We ran DFT-r2SCAN on an In atom (neighbours O at 2.10, 2.10, 2.12, 2.22 and 2.33 Å; nearest metal Zn at 2.95 Å; 2.51 Å from the defect) at an O vacancy (charge +1; the missing O was bonded to 1 In and 3 Ga; nearest metals Ga at 2.0 Å, Ga at 2.3 Å, Ga at 2.4 Å, In at 2.5 Å and Ga at 3.7 Å) in amorphous InGaZnO4 (remark: not checked against measurements; a learned potential made the glass; it may ionize in a larger cell; this method's Ga and In couplings were 30 to 70% too small in two measured radicals; the isotropic part lacks core polarization; this form is never the stable one in HSE06) and found that its isotropic ¹¹⁵In hyperfine coupling is 120 MHz, its principal ¹¹⁵In hyperfine value (smallest in size) is 117 MHz, its principal ¹¹⁵In hyperfine value (middle in size) is 117 MHz and its principal ¹¹⁵In hyperfine value (largest in size) is 126 MHz.